Computed values

compound & symmetry & system & method & result \\
\hline
(0 1 0) In$_3$Ga$_2$As$_3$Sb$_2$ surface & Imm2, No. 44 & 6.5 Å slab & DFT (r2SCAN) & mean distance to the nearest neighbour 2.611 Å; distance between the film's outermost nuclei 5.197 Å; shortest distance between two atoms 2.455 Å \\
zirconium trisulfide & P2$_1$/m, No. 11 & substitutional Co impurity at the Zr site (Co$_{\mathrm{Zr}}$), 1 of 8 replaced & optPBE-vdW & net spin moment of the cell 0.999 μB; largest spin moment on one atom 0.518 μB \\